Task: estimate the r2SCAN+U+rVV10 result for K<sub>2</sub>CaVCl<sub>6</sub> (Fm-3m).
Answer: m<sub>e</sub>* (DOS) 4.0 m₀, effective density of states for electrons at T = 300 K 2e+20 per cm³, energy of the next same-spin conduction band above the lowest conduction band 0.01 eV, hole mass 4.7 m₀, m*<sub>DOS</sub>,h 5.2 m₀ and effective density of states in the valence band at 300 K 3e+20 per cm³

Q: What does r2SCAN+rVV10 give for RbKSbF<sub>5</sub> (Cmcm)?
A: The m<sub>e</sub>* (DOS) is 2.0 m₀, the effective density of states for electrons at T = 300 K is 6.9e+19 per cm³, the energy separation between the two lowest conduction bands is 0.17 eV, the hole mass is 11 m₀, the m*<sub>DOS</sub>,h is 13 m₀ and the effective density of states in the valence band at 300 K is 1.1e+21 per cm³.

Task: estimate the r2SCAN+U result for RbCoRuF6 (P-1).
Answer: m<sub>e</sub>* (DOS) 24 m₀, effective density of states for electrons at T = 300 K 2.9e+21 per cm³, energy of the next same-spin conduction band above the lowest conduction band 0.00 eV, energy separation to the opposite-spin conduction band minimum 0.98 eV, hole mass 5.9 m₀ and m*<sub>DOS</sub>,h 5.7 m₀

Q: What does r2SCAN+rVV10 give for cadmium indium selenide (CdIn<sub>2</sub>Se<sub>4</sub>) (I-42m)?
A: The m<sub>e</sub>* (DOS) is 0.14 m₀, the effective density of states for electrons at T = 300 K is 1.3e+18 per cm³, the energy separation between the two lowest conduction bands is 1.73 eV, the hole mass is 0.65 m₀, the m*<sub>DOS</sub>,h is 1.7 m₀ and the effective density of states in the valence band at 300 K is 5.4e+19 per cm³.

Task: estimate the r2SCAN+U result for AcCrO<sub>3</sub> (Pm-3m).
Answer: m<sub>e</sub>* (DOS) 4.3 m₀, effective density of states for electrons at T = 300 K 2.2e+20 per cm³, energy of the next same-spin conduction band above the lowest conduction band 0.00 eV, hole mass 3.8 m₀, m*<sub>DOS</sub>,h 15 m₀ and effective density of states in the valence band at 300 K 1.5e+21 per cm³

Q: What does r2SCAN meta-GGA give for Na<sub>2</sub>TmReN<sub>4</sub> (Pmn2<sub>1</sub>)?
A: The m<sub>e</sub>* (DOS) is 7.6 m₀, the effective density of states for electrons at T = 300 K is 5.2e+20 per cm³, the energy separation between the two lowest conduction bands is 0.00 eV, the hole mass is 5.0 m₀, the m*<sub>DOS</sub>,h is 14 m₀ and the effective density of states in the valence band at 300 K is 1.3e+21 per cm³.

Q: What does r2SCAN+rVV10 give for LaCmCl<sub>6</sub> (P-6)?
A: The m<sub>e</sub>* (DOS) is 42 m₀, the effective density of states for electrons at T = 300 K is 6.9e+21 per cm³, the energy of the next same-spin conduction band above the lowest conduction band is 0.00 eV, the hole mass is 4.2 m₀, the m*<sub>DOS</sub>,h is 7.6 m₀ and the effective density of states in the valence band at 300 K is 5.2e+20 per cm³.

Q: What does r2SCAN+U give for Na<sub>2</sub>VCl<sub>4</sub> (Cmmm)?
A: The m<sub>e</sub>* (DOS) is 5.7 m₀, the effective density of states for electrons at T = 300 K is 3.4e+20 per cm³, the energy of the next same-spin conduction band above the lowest conduction band is 0.11 eV, the hole mass is 26 m₀, the m*<sub>DOS</sub>,h is 22 m₀ and the effective density of states in the valence band at 300 K is 2.6e+21 per cm³.

Task: estimate the r2SCAN meta-GGA result for scheelite-type PbWO4 (I41/a).
Answer: m<sub>e</sub>* (DOS) 4.5 m₀, effective density of states for electrons at T = 300 K 2.4e+20 per cm³, energy separation between the two lowest conduction bands 0.38 eV, hole mass 1.7 m₀, m*<sub>DOS</sub>,h 4.9 m₀ and effective density of states in the valence band at 300 K 2.7e+20 per cm³

Task: estimate the r2SCAN meta-GGA result for TlIrTeO<sub>6</sub> (Imma).
Answer: m<sub>e</sub>* (DOS) 1.2 m₀, effective density of states for electrons at T = 300 K 3.4e+19 per cm³, energy of the next same-spin conduction band above the lowest conduction band 0.13 eV, hole mass 2.3 m₀, m*<sub>DOS</sub>,h 3.6 m₀ and effective density of states in the valence band at 300 K 1.7e+20 per cm³

Task: estimate the r2SCAN+rVV10 result for C<sub>8</sub>H<sub>8</sub>N<sub>2</sub>Se (P2<sub>1</sub>/c).
Answer: m<sub>e</sub>* (DOS) 8.3 m₀, effective density of states for electrons at T = 300 K 6e+20 per cm³, energy separation between the two lowest conduction bands 0.00 eV, hole mass 6.9 m₀, m*<sub>DOS</sub>,h 8.5 m₀ and effective density of states in the valence band at 300 K 6.2e+20 per cm³

Task: estimate the r2SCAN+rVV10 result for CsRbOsO<sub>4</sub> (I-4).
Answer: m<sub>e</sub>* (DOS) 3.9 m₀, effective density of states for electrons at T = 300 K 2e+20 per cm³, energy separation between the two lowest conduction bands 0.23 eV, hole mass 18 m₀, m*<sub>DOS</sub>,h 25 m₀ and effective density of states in the valence band at 300 K 3.1e+21 per cm³

Q: What does r2SCAN+U give for Rb<sub>3</sub>V<sub>2</sub>Cl<sub>2</sub>F<sub>5</sub> (I4/mmm)?
A: The m<sub>e</sub>* (DOS) is 2.2 m₀, the effective density of states for electrons at T = 300 K is 8.2e+19 per cm³, the energy of the next same-spin conduction band above the lowest conduction band is 0.04 eV, the hole mass is 47 m₀, the m*<sub>DOS</sub>,h is 42 m₀ and the effective density of states in the valence band at 300 K is 6.9e+21 per cm³.

Q: What does r2SCAN+rVV10 give for Fr<sub>4</sub>Ca<sub>3</sub>Cl<sub>10</sub> (I4/mmm)?
A: The m<sub>e</sub>* (DOS) is 0.50 m₀, the effective density of states for electrons at T = 300 K is 8.8e+18 per cm³, the energy separation between the two lowest conduction bands is 0.45 eV, the hole mass is 6.2 m₀, the m*<sub>DOS</sub>,h is 10 m₀ and the effective density of states in the valence band at 300 K is 8.2e+20 per cm³.

Q: What does r2SCAN meta-GGA give for Ag2ZrF8 (P-3m1)?
A: The m<sub>e</sub>* (DOS) is 6.5 m₀, the effective density of states for electrons at T = 300 K is 4.1e+20 per cm³, the energy of the next same-spin conduction band above the lowest conduction band is 0.00 eV, the hole mass is 0.62 m₀, the m*<sub>DOS</sub>,h is 7.9 m₀ and the effective density of states in the valence band at 300 K is 5.6e+20 per cm³.

Task: estimate the r2SCAN meta-GGA result for La<sub>2</sub>MgH<sub>8</sub> (Immm).
Answer: m<sub>e</sub>* (DOS) 0.86 m₀, effective density of states for electrons at T = 300 K 2e+19 per cm³, energy separation between the two lowest conduction bands 1.18 eV, hole mass 0.42 m₀, m*<sub>DOS</sub>,h 0.43 m₀ and effective density of states in the valence band at 300 K 7e+18 per cm³

Q: What does r2SCAN+rVV10 give for CsInSnBr<sub>6</sub> (P312)?
A: The m<sub>e</sub>* (DOS) is 1.1 m₀, the effective density of states for electrons at T = 300 K is 2.8e+19 per cm³, the energy separation between the two lowest conduction bands is 1.25 eV, the hole mass is 22 m₀, the m*<sub>DOS</sub>,h is 20 m₀ and the effective density of states in the valence band at 300 K is 2.2e+21 per cm³.

Q: What does r2SCAN+rVV10 give for C12H14Br2CdN2 (P21/c)?
A: The m<sub>e</sub>* (DOS) is 4.8 m₀, the effective density of states for electrons at T = 300 K is 2.7e+20 per cm³, the energy separation between the two lowest conduction bands is 0.00 eV, the hole mass is 1.3 m₀, the m*<sub>DOS</sub>,h is 4.6 m₀ and the effective density of states in the valence band at 300 K is 2.5e+20 per cm³.

Q: What does r2SCAN+U give for ZnFeGe<sub>2</sub>O<sub>6</sub> (P2<sub>1</sub>/c)?
A: The m<sub>e</sub>* (DOS) is 0.34 m₀, the effective density of states for electrons at T = 300 K is 4.9e+18 per cm³, the energy of the next same-spin conduction band above the lowest conduction band is 1.78 eV, the m*<sub>DOS</sub>,h is 20 m₀, the effective density of states in the valence band at 300 K is 2.3e+21 per cm³ and the ΔE to next VB (same spin) is 0.00 eV.

Q: What does r2SCAN meta-GGA give for Cs<sub>2</sub>SrPu<sub>3</sub>O<sub>12</sub> (R-3m)?
A: The m<sub>e</sub>* (DOS) is 9.6 m₀, the effective density of states for electrons at T = 300 K is 7.5e+20 per cm³, the energy of the next same-spin conduction band above the lowest conduction band is 0.00 eV, the hole mass is 12 m₀, the m*<sub>DOS</sub>,h is 11 m₀ and the effective density of states in the valence band at 300 K is 9e+20 per cm³.

Task: estimate the r2SCAN+rVV10 result for C<sub>12</sub>H<sub>14</sub>Cl<sub>4</sub>N<sub>2</sub>O<sub>2</sub>U (P-1).
Answer: m<sub>e</sub>* (DOS) 29 m₀, effective density of states for electrons at T = 300 K 3.9e+21 per cm³, energy separation between the two lowest conduction bands 0.14 eV, hole mass 5.5 m₀, m*<sub>DOS</sub>,h 7.1 m₀ and effective density of states in the valence band at 300 K 4.8e+20 per cm³

Q: What does r2SCAN meta-GGA give for FrRb2SiF7 (P4/mbm)?
A: The m<sub>e</sub>* (DOS) is 0.45 m₀, the effective density of states for electrons at T = 300 K is 7.6e+18 per cm³, the energy separation between the two lowest conduction bands is 1.76 eV, the hole mass is 1.5 m₀, the m*<sub>DOS</sub>,h is 10 m₀ and the effective density of states in the valence band at 300 K is 8.2e+20 per cm³.

Task: estimate the r2SCAN+rVV10 result for Rb<sub>2</sub>NaRhBr<sub>6</sub> (P-3m1).
Answer: m<sub>e</sub>* (DOS) 3.4 m₀, effective density of states for electrons at T = 300 K 1.6e+20 per cm³, energy separation between the two lowest conduction bands 0.44 eV, hole mass 4.9 m₀, m*<sub>DOS</sub>,h 8.0 m₀ and effective density of states in the valence band at 300 K 5.7e+20 per cm³

Task: estimate the r2SCAN meta-GGA result for rubidium lanthanum tungstate (RbLaW<sub>2</sub>O<sub>8</sub>) (C2/m).
Answer: m<sub>e</sub>* (DOS) 8.8 m₀, effective density of states for electrons at T = 300 K 6.5e+20 per cm³, energy separation between the two lowest conduction bands 0.00 eV, hole mass 5.6 m₀, m*<sub>DOS</sub>,h 7.5 m₀ and effective density of states in the valence band at 300 K 5.1e+20 per cm³